B at the Σ3 (111)[1-10] symmetric tilt grain boundary in bcc Mo (interstitial, 2.91 solute atoms per nm²) was studied in r2SCAN + Landauer transport (remark: this method missed its lab check on pure metals' clean boundaries), where its ΔγGB (specific resistance change from the clean GB) equals 0.008 fΩ m², its area-normalized resistance equals 0.793 fΩ m², its average probability of electron reflection equals 49.0 % and its G/A (Landauer) equals 0.6177 ×10¹⁵ S/m².